Computed values

| Compound | Space group | Case | Theory | Remark | Highest zone-center phonon [cm-1] |
|---|---|---|---|---|---|
| La₂Ni₂Al | Immm | - | r2SCAN | without LO-TO splitting | 270 |
| monoclinic Ag₂CO₃ | - | - | PBEsol | without LO-TO splitting | 1496 |
| CuZn₂Ga | Pmm2 | - | HSE06 | without LO-TO splitting | 218 |
| VRuCuZn | F4̄3m | - | PBEsol | without LO-TO splitting | 225 |
| AgSnSb | F4̄3m | - | PBEsol | without LO-TO splitting | 112 |
| BaLa₂Zn₂ | Cmmm | - | PBEsol | without LO-TO splitting | 186 |
| ordered LiNbSe₁.₅S₀.₅ | P3m1 | uniaxially strained by -1.5% along [112̄0] | PET-OMAD-S+D3(BJ) (machine-learned potential) | without LO-TO splitting | 411 |
| ordered InAs₀.₄Sb₀.₆ | R3m | (112̄0) biaxial strain, ε = -0.75% | r2SCAN | without LO-TO splitting | 212 |
| CaLaRu₂Sn₂ | P4mm | (001) biaxial strain, ε = +3% | PBEsol | without LO-TO splitting | 197 |
| SrTaIr₂Al | I4̄m2 | - | PET-MAD-S 1.6 (machine-learned potential) | without LO-TO splitting | 308 |
| Ag5InF8 | I-4 | - | SevenNet-0 (machine-learned potential) | without LO-TO splitting | 368 |
| Sc5GaN6 | Pmmm | - | PBEsol | without LO-TO splitting | 661 |
| Mg₃V₂O₈ | Cmce | (001) biaxial strain, ε = +1% | PBEsol | without LO-TO splitting | 903 |
| TiIrCoGe | I-4m2 | +2% uniaxial strain along [001], other dimensions held | r2SCAN | without LO-TO splitting | 292 |
| MgV₂Rh₃ | P4/mmm | - | PET-OMat-S (machine-learned potential) | without LO-TO splitting | 283 |
| SrOCl | C2/m | constrained to the CaOCl lattice | HSE06+D3 | without LO-TO splitting | 970 |
| Al₆PAs₄Sb | Pmm2 | - | r2SCAN | without LO-TO splitting | 428 |
| ordered CuIn₀.₅Al₀.₅Te₂ | I4̄ | - | PET-OMat-S+D3(BJ) (machine-learned potential) | without LO-TO splitting | 305 |
| Y₂AlN₃ | Immm | (010) biaxial strain, ε = +2.4% | PBEsol | without LO-TO splitting | 544 |
| CaCu₂Se₂ | P3̄m1 | - | GAM | without LO-TO splitting | 186 |
| GdYIr3Ga | R3m | at 4 GPa | r2SCAN | without LO-TO splitting | 281 |
| RuAuZnSn | F4̄3m | - | MACE-MPA-0 (machine-learned potential) | without LO-TO splitting | 152 |
| Sc2C | P-3m1 | +0.5% biaxial strain in the (0001) plane | WC | without LO-TO splitting | 469 |
| Ba₂MnZn₂As₂O₂ | I4/mmm | +1% (001) biaxial strain, out-of-plane dimension fixed | PET-OMat-S (machine-learned potential) | without LO-TO splitting | 387 |